Simulation summary

A P-for-S substitution (PS) in hawleyite (cadmium sulfide) was studied in r²SCAN with HSE06 band edges + a polaron self-interaction correction (remark: may be too deep; this method missed its lab check), where its charge-state transition level (1−/0) referenced to the VBM equals 0.97 eV and its charge-state transition level (1−/0) under the CBM equals 1.14 eV. Measurements on CdS (P63mc) find a defect level above the valence band of 120 meV (for P, acceptor, shallower of two listed levels) and a defect level above the valence band of 600 meV (for P, acceptor, deeper of two listed levels). N in an interstitial position (N_i) in 4H-silicon carbide (P6_3mc) (net spin 1 μB at charge 0 and 0 μB at charge -1, in a metastable form at charge 0) was studied in DD-r²SCAN, where its charge-state transition level (1−/0) referenced to the VBM equals 2.04 eV and its charge-state transition level (1−/0) under the CBM equals 1.46 eV. Within DFT-r2SCAN, Al on Zr's site next to a vacancy of O in monoclinic ZrO2 (P21/c) (in its lowest form at each charge) (remark: its two charges lie on unlike sites or axes; not checked against measurements) is found to have a charge-state transition level (1−/0) referenced to the VBM of 3.81 eV, a rate of change with pressure of E_T − E_V for the (0/-1) level of -8 meV/GPa and a pressure coefficient of E_C − ε(0/-1) of 8 meV/GPa. Within DFT-HSE06, interstitial H in zinc-blende SiGe (F-43m) (an ordered alloy, net spin 0 μB at charge +1 and 1 μB at charge 0, in a metastable form at charge 0) (remark: one charge is never the lowest (negative U)) is found to have a charge-state transition level (0/1+) referenced to the VBM of 0.84 eV and a charge-state transition level (0/1+) under the CBM of 0.25 eV.